r2SCAN gives CaP2Ru2 (I4/mmm) a density ρ of 6.24 g/cm³, a cohesion energy of 5.32 eV per atom and a density of states at the Fermi level of 0.249 per eV per atom.
PBE gives CuS3Ta (Pnma) a magnetic moment of 0.0 μB per atom.
r2SCAN predicts that Cl6Cs2CuMn (C2/m) has a volume of 28 Å^3/atom.
r2SCAN predicts that CoLa8O (P-3m1) has a density ρ of 6.08 g/cm³, a formation energy ΔE_cp relative to the most competing phases of 73 meV per atom, a cohesion energy of 4.47 eV per atom and a density of states at the Fermi level of 0.89 per eV per atom.